Calculated properties

compound, symmetry, case, functional, V/N [Å^3/atom]
Au2AgSn4, R-3m, 6 GPa, r2SCAN, 22
ScNbO4, Cmmm, "ε_[100] = +0.8%, uniaxial", SevenNet-l3i5 (machine-learned potential), 12